Calculated properties

The reaction O-H* + Zr(NEtMe)4 → O-Zr(NEtMe)3* + HNEtMe (first ligand exchange) on hydroxylated monoclinic ZrO2(-111) with 4.5×10¹⁴ cm⁻² bridging OH groups (surface cell area 1.33 nm²) was studied in r²SCAN+rVV10 (remark: this method missed its lab check on barriers; crowded by its periodic images), where its barrier height referenced to the adsorbed state equals 0.32 eV, its ETS − E(separated reactants) equals -2.05 eV and its activation energy of the reverse reaction starting from the adsorbed products equals 0.96 eV.

Within rev-vdW-DF2//r²SCAN+rVV10, the etch step *NH + HBr(g) → Br (on 1 Al) + *NH-H (HBr splitting its H-Br bond; once the site has reacted with 1 HBr) on clean AlN(10-10) surface (0.93 nm² supercell) (remark: not checked against measurements) is found to have an E_act (adsorbed reactants → TS) of 0.37 eV, an energy of the transition state with respect to the infinitely separated reactants of -0.29 eV and a backward activation energy Ea,b of 1.82 eV.

Within HSE06-D3(BJ)//r²SCAN+rVV10, the reaction N-SiCl3* + NH3 → N-SiCl2(NH2)* + HCl (co-reactant's ligand exchange; following N-H* + SiCl4 → N-SiCl3* + HCl; the grafted Si is bonded to one NH of the surface) on NH2/NH-terminated β-Si3N4(0001) (6.0 NH2 nm⁻², 6.0 NH nm⁻²) (surface cell area 1.50 nm²) (remark: r2SCAN+rVV10 missed its lab check on barriers) is found to have a barrier height referenced to the adsorbed state of 0.48 eV, an ETS − E(separated reactants) of 0.16 eV, an activation energy of the reverse reaction starting from the adsorbed products of 1.01 eV and an overall energy barrier including desorption (largest rise from any state to a later one) of 1.17 eV.

The reaction O-Ta(NMe2)4* + H → O-Ta(NMe2)3(NMeCH2)* + H2 (hydrogen abstraction by a radical; following O-H* + Ta(NMe2)5 → O-Ta(NMe2)4* + HNMe2; the grafted Ta is bonded to one O of the surface) on α-cristobalite SiO2(101) with 4.9 single silanols per nm² (1.63 nm² cell) was studied in rev-vdW-DF2//r²SCAN+rVV10 (remark: not checked against measurements), where its barrier height referenced to the adsorbed state equals -0.03 eV, its ETS − E(separated reactants) equals -0.15 eV, its activation energy of the reverse reaction starting from the adsorbed products equals 0.84 eV and its overall energy barrier including desorption (largest rise from any state to a later one) equals 0.03 eV.

Within r²SCAN+rVV10, the reaction SiH2* → SiH* + H* (decomposition of an adsorbed fragment; the group's H moves to a surface Ge atom that is two bonds from its site) bridging the two atoms of one dimer (Ge and Ge) on otherwise clean Ge(001) surface in its 2×1 reconstruction under −1.5% in-plane strain (surface cell area 2.48 nm²) (remark: this method missed its lab check on barriers) is found to have an activation barrier of 1.33 eV and a ΔE‡_rev of 1.01 eV.

The reaction HfCl4 → HfCl3* + Cl* on bare NiAl(110) (0.92 nm² cell) was studied in r²SCAN+rVV10 (remark: this method missed its lab check on barriers), where its surface reaction barrier starting from the adsorbed state equals 0.38 eV and its energy of the transition state with respect to the separated reactants equals -1.17 eV.

The reaction Si(nPr)(OMe)3 → C6H15O3Si* + H* (by C-H scission; Si(nPr)(OMe)3 = trimethoxy(propyl)silane) on bare C54-TiSi2(001) (1.57 nm² cell) was studied in r²SCAN+rVV10 (remark: this method missed its lab check on barriers; a lower, reacted state exists; includes a rearrangement of the surface; the slab has a lower form), where its surface reaction barrier starting from the adsorbed state equals 1.30 eV.

The reaction SiH2Cl2(g) → SiHCl2* + H* (dissociative adsorption) at the two atoms of one dimer (bare Si and bare Si) on adsorbate-free Si0.5Ge0.5(001)-(2×1) (surface cell area 2.46 nm²) was studied in rev-vdW-DF2//r²SCAN+rVV10 (remark: r2SCAN+rVV10 missed its lab check on barriers; one random arrangement of the alloy), where its barrier height referenced to the adsorbed state equals 0.25 eV, its ETS − E(separated reactants) equals -0.12 eV, its ΔE‡_rev equals 1.97 eV and its max(Ej − Ei) over all states i and later states j of the reaction path equals 0.25 eV.

Within r²SCAN+rVV10, the etch step F2(g) → F (on a further Si and a further Si) + F (on the site's neighbour Si), with the surface's Si-Si parted (the first reaction of F2 near the Si-Si dimer bond of (*O)2(*SiF)SiF; O inserted in two of its back bonds) on Si(100)-(2×1), with one F on each dimer atom (1.18 nm² cell) (remark: this method missed its lab check on barriers; another bond may react more easily) is found to have an E_act (adsorbed reactants → TS) of 0.04 eV, an energy of the transition state with respect to the infinitely separated reactants of -0.12 eV, a backward activation energy Ea,b of 6.55 eV and an overall forward barrier (maximum energy rise between any two states in reaction order) of 0.04 eV.

The reaction Si3H8(g) + H* → SiH3* + Si2H6(g) (exchange with a surface group; the molecule's Si atom gives one of its own H atoms to the leaving group, and takes the surface's) at a surface Si atom on H-covered Si(001)-2×1, with one C atom just under the site (2.36 nm² cell) was studied in r²SCAN+rVV10 (remark: not checked against measurements; a lower path may exist; the saddle covers only part of the step), where its barrier height referenced to the adsorbed state equals 1.82 eV, its ETS − E(separated reactants) equals 1.40 eV, its activation energy of the reverse reaction starting from the adsorbed products equals 1.78 eV and its overall energy barrier including desorption (largest rise from any state to a later one) equals 1.82 eV.

The reaction Hf-O + H2 → Hf-H + H-O of one molecule with one Hf-O bond in vitreous HfO2 (a single typical 2.2 Å bond between the attacked Hf (bound to 8 O) and the leaving O (bound to 3 Hf, angles to the bond 103° and 144°)) was studied in PBE0-D3(BJ) on r²SCAN+rVV10 geometries (remark: barely checked against measurements; a learned potential made the glass; other bonds change too; probably about 0.2 eV too low, to judge by coupled cluster on molecules; the search is unsure in glasses with a metal; includes the molecule's move from another atom, where it may react more easily; the attacked bond doesn't fully break; a higher saddle may lie on the way), where its barrier height from the molecule's lowest-energy configuration adjacent to the bond equals 2.20 eV.

The etch step *TiF3 + *F → TiF4(g) (the Ti is an adatom, and takes F from the terrace) on Ti(0001) + 3.4 F nm⁻² (terrace) (surface unit cell of 1.19 nm²) was studied in r²SCAN+rVV10 (remark: not checked against measurements; a higher saddle may lie on the way; r2SCAN+rVV10's magnetism here may be an artefact), where its activation barrier equals 0.55 eV, its Ea,rev (from the adsorbed products) equals 0.23 eV and its overall barrier including desorption (largest rise from any state to a later one) equals 4.24 eV.

The reaction Al-O + NH3 → Al-NH2 + H-O of one molecule with one Al-O bond in vitreous Al2O3 (for the bond with the lowest-energy transition state found) was studied in PBE0-D3(BJ) on r²SCAN+rVV10 geometries (remark: barely checked against measurements; a learned potential made the glass; probably about 0.2 eV too low, to judge by coupled cluster on molecules; the search is unsure in glasses with a metal; the molecule may have easier ways to react), where its barrier height from the molecule's lowest-energy configuration adjacent to the bond equals 0.82 eV.

The reaction H2O(g) → OH* + H* (dissociative adsorption; OH goes to the In rest atom and H to the In adatom) at an adatom and the nearest rest atom (bare In and bare In) on InN(0001)-(2×2)-In_ad, clean surface (surface cell area 1.30 nm²) was studied in r²SCAN+rVV10 (remark: this method missed its lab check on barriers), where its barrier height referenced to the adsorbed state equals 0.94 eV, its ETS − E(separated reactants) equals -0.12 eV and its ΔE‡_rev equals 1.60 eV.

The reaction Hhfac → C5HF6O2* + H* (by C-H scission; Hhfac = hexafluoroacetylacetone (enol)) on bare Cu(111) surface (0.88 nm² surface unit cell) was studied in r²SCAN+rVV10 (remark: this method missed its lab check on barriers), where its surface reaction barrier starting from the adsorbed state equals 1.59 eV and its energy of the transition state with respect to the separated reactants equals 0.76 eV.

Within rev-vdW-DF2//r²SCAN+rVV10, the reaction Hf(MeCp)2Me2 → C14H19Hf* + H* (by C-H scission; Hf(MeCp)2Me2 = dimethylbis(methylcyclopentadienyl)hafnium) on bare Pt(111) surface (1.07 nm² surface unit cell) (remark: r2SCAN+rVV10 missed its lab check on barriers; a lower path may exist; a lower, reacted state exists; its electronic state is in doubt) is found to have a surface reaction barrier starting from the adsorbed state of 0.42 eV.

Within RPBE//r²SCAN+rVV10, the reaction phenol → OPh* + H* (by O-H scission) on bare Mo(110) surface (1.12 nm² surface unit cell) (remark: r2SCAN+rVV10 missed its lab check on barriers) is found to have a surface reaction barrier starting from the adsorbed state of 0.33 eV and an energy of the transition state with respect to the separated reactants of -0.55 eV.

The ligand transfer F* + SiCl4 → Cl* + SiFCl3, which hands Cl to a top Hf atom (originally bonded to 6 F) on amorphous form of HfF4 (surface unit cell of 1.39 nm²) was studied in ωB97M-V//r²SCAN+rVV10 (remark: r2SCAN+rVV10 missed its lab check on barriers; one site of one small amorphous model), where its E(TS) − E(adsorbed state) equals 0.66 eV, its ETS − E_separated reactants equals 0.13 eV, its Ea,rev (from the adsorbed products) equals 0.96 eV and its overall barrier including desorption (largest rise from any state to a later one) equals 0.66 eV.

The reaction SiMe3(NMe2) → SiMe3* + NMe2* (SiMe3(NMe2) = (dimethylamino)trimethylsilane) on clean TiC(100) (1.21 nm² surface unit cell) was studied in r²SCAN+rVV10 (remark: this method missed its lab check on barriers), where its surface reaction barrier starting from the adsorbed state equals 1.42 eV and its energy of the transition state with respect to the separated reactants equals 0.33 eV.

The reaction H2S(g) → SH* + H* (dissociative adsorption; SH goes to the In atom and H to the P atom) at two top atoms that surface each other across a trough (bare In and bare P) on clean InP(110) (1.47 nm² cell) was studied in r²SCAN+rVV10 (remark: this method missed its lab check on barriers), where its E_act (adsorbed reactants → TS) equals 0.20 eV, its barrier height measured from the separated reactants equals -0.69 eV and its barrier ΔE‡ to the back reaction equals 0.25 eV.

Within optB88-vdW//r²SCAN+rVV10, the reaction Mo(MeCp)(CO)2(NO) → Mo(CO)2(NO)* + MeCp* (Mo(MeCp)(CO)2(NO) = dicarbonyl(methylcyclopentadienyl)(nitrosyl)molybdenum) on Cu2O(100) with 5.6 bridging OH per nm² (a model of copper's native oxide) (1.43 nm² cell) (remark: r2SCAN+rVV10 missed its lab check on barriers) is found to have a surface reaction barrier starting from the adsorbed state of 1.85 eV and an energy of the transition state with respect to the separated reactants of 0.91 eV.

Within optB88-vdW//r²SCAN+rVV10, the reaction O-H* + MoO2Cl2 → O-MoOCl2(OH)* on amorphous InGaZnO4 film surface with an areal OH density of 6.9/nm² (1.16 nm² surface unit cell) (remark: r2SCAN+rVV10 missed its lab check on barriers; a lower path may exist; one patch of a glass that a learned potential made; the adsorbed molecule has a nearly broken bond; the slab has a lower form) is found to have a surface reaction barrier starting from the adsorbed state of 0.76 eV.

Within RPBE//r²SCAN+rVV10, the reaction SiMe3Cl → SiC2H6* + CH3* + Cl* (SiMe3Cl = chlorotrimethylsilane) on bare Ru(0001) surface (1.01 nm² surface unit cell) (remark: r2SCAN+rVV10 missed its lab check on barriers) is found to have a surface reaction barrier starting from the adsorbed state of 0.95 eV and an energy of the transition state with respect to the separated reactants of 1.29 eV.

Within rev-vdW-DF2//r²SCAN+rVV10, the ligand transfer F* + Al(CH3)3 → CH3* + AlF(CH3)2, which hands CH3 to the added Al atom (originally bonded to 5 F) on α-AlF3(01-12) + 1 AlF3 (surface unit cell of 1.92 nm²) (remark: r2SCAN+rVV10 missed its lab check on barriers; a higher saddle may lie on the way; much of the barrier may be the way back from a partly reacted state; the barrier may be largely the molecule's release from another site) is found to have an E(TS) − E(adsorbed state) of 1.38 eV, an ETS − E_separated reactants of -0.24 eV, an Ea,rev (from the adsorbed products) of 2.01 eV and an overall barrier including desorption (largest rise from any state to a later one) of 1.87 eV.

Within r²SCAN on r²SCAN+rVV10 geometries, the reaction Si-O + NH3 → Si-NH2 + H-O of one molecule with one Si-O bond in vitreous Al2SiO5 (for the bond with the lowest-energy transition state found) (remark: barely checked against measurements; a learned potential made the glass; probably about 0.2 eV too low, to judge by coupled cluster on molecules; the search is unsure in glasses with a metal; the attacked bond doesn't fully break; includes the molecule's move from another atom, where it may react more easily) is found to have a barrier height from the molecule's lowest-energy configuration adjacent to the bond of 1.22 eV.

The reaction Mo(cht)(CO)3 → C10H7MoO3* + H* (by C-H scission, on the surface's metal atoms; Mo(cht)(CO)3 = tricarbonyl(cycloheptatriene)molybdenum) at a full inhibitor layer of butanethiol (bound by BuSH → C4H9S* + ½ H2; 5.6 per nm²) on bare TiN(100) (1.78 nm² cell) was studied in r²SCAN+rVV10 (remark: not checked against measurements; from a constrained structure, not a true saddle; its electronic state is in doubt; other bonds change too; the inhibitors move aside, over an unknown barrier; the reference layer relaxed to a lower form), where its surface reaction barrier starting from the adsorbed state equals 6.98 eV.

The etch step *Ga + *OH + HF(g) + H2O(g) → *Ga-F + H2O(g) + H2O(g) (HF turning OH into H2O, with H2O as the proton's relay) on GaAs(110), with one OH on each top Ga and one H on each top As (surface unit cell of 1.35 nm²) was studied in HSE06-D3(BJ)//r²SCAN+rVV10 (remark: not checked against measurements; the surface is metastable, as it has a lower form), where its E(TS) − E(adsorbed state) equals 0.23 eV, its ETS − E_separated reactants equals -1.08 eV and its Ea,rev (from the adsorbed products) equals 0.28 eV.

Within rev-vdW-DF2//r²SCAN+rVV10, the reaction SiH3CH3(g) → SiH2CH3* + H* (dissociative adsorption; SiH2CH3 goes to the Sn atom and H to the Ge atom) at neighbouring atoms of two dimers in one row (bare Ge and bare Sn) on clean Ge(001)-(2×1) (surface cell area 2.56 nm²) (remark: r2SCAN+rVV10 missed its lab check on barriers) is found to have a barrier height referenced to the adsorbed state of 0.78 eV, an ETS − E(separated reactants) of 0.41 eV, a ΔE‡_rev of 1.13 eV and a max(Ej − Ei) over all states i and later states j of the reaction path of 0.78 eV.

Within RPBE//r²SCAN+rVV10, the etch step *GeF2 + HF(g) → *GeF2-F + H (on 1 O) (HF splitting its H-F bond) on fluorinated rutile GeO2(110), with 5.6 terminal F and 5.6 bridging F per nm² (at a site with one Ge that starts bonded to O at 1.84, O at 1.84, O at 1.86, O at 1.86, F at 1.92 and F at 1.92 Å, 1.07 nm² cell) (remark: not checked against measurements; other bonds change too; sensitive to the slab's thickness) is found to have an E_act (adsorbed reactants → TS) of 2.47 eV and an energy of the transition state with respect to the infinitely separated reactants of 2.46 eV.

The reaction SiCl2(g) + H* → SiHCl2* (insertion in a surface bond) at a surface Si atom on H-covered Si0.75Ge0.25(001)-2×1, strained to the lattice of Si (−1.0%) (2.36 nm² cell) was studied in rev-vdW-DF2//r²SCAN+rVV10 (remark: not checked against measurements; one random arrangement of the alloy), where its barrier height referenced to the adsorbed state equals 0.66 eV, its ETS − E(separated reactants) equals 0.10 eV, its ΔE‡_rev equals 1.82 eV and its max(Ej − Ei) over all states i and later states j of the reaction path equals 0.66 eV.

Within HSE06-D3(BJ)//r²SCAN+rVV10, the reaction H* + H* → H2(g) (recombinative desorption) at neighbouring atoms of two dimers in one row (Si-H and Si-H) on otherwise clean silicon(001)-2×1 with one antimony atom bonded to the first atom as its dimer partner (surface cell area 2.36 nm²) (remark: r2SCAN+rVV10 missed its lab check on barriers; a bare dimer is flat rather than buckled in some state) is found to have an activation barrier of 2.25 eV and an activation energy of the reverse reaction starting from the adsorbed products of 0.10 eV.